DFT results

RPBE run on CuSnO3 (copper stannate) (space group #155) (remark: doubtful: the run may have ended in a false, metastable or unconverged electronic or spin state) finished: DOS within ~0.2 eV of EF = 0.795 states/eV per atom, maximum site-projected spin moment = 0.000 μ_B